r2SCAN gives W2Si (space group P-31m, No. 162) (ε_biax = +2% in the (0001) plane) a calculated energy band gap of 0.0 eV.
HSE06+D3 predicts that Ga4Te2SeS (space group Pm, No. 6) (uniaxial strain ε = +2% along [010]) has a longest S–neighbour distance in the first coordination sphere of 2.418 Å and an average transverse strain of -0.474 %.